## WZrS2Se2 (P3m1)
mBEEF results
average DOS within approximately ±0.2 eV of the Fermi level: 0.272 states/eV per atom

## cubic IrAgCuAl (F-43m), on the lattice of IrPdCuAl
HSE06 hybrid DFT results
average DOS within approximately ±0.2 eV of the Fermi level: 0.274 states/eV per atom
Fermi-surface average of v_F: 9.370 10⁵ m/s